Calculated properties

c-elemental silicon, substitutional Au neighboring an O interstitial defect (Au_{Si}–O_{i}), charge +1, atom: Si with 1 O at 1.63 Å, 2 Si at 2.33 Å and 1 Au at 2.42 Å, 1.6 Å from the defect by r2SCAN ΔSCF (remark: such values missed their lab check; one k-point can split like atoms by about 0.3 eV; the frozen core may make Si's shifts 10 to 20% too large) => initial-state part of the Si 2p shift (relative to the perfect crystal) 1.02 eV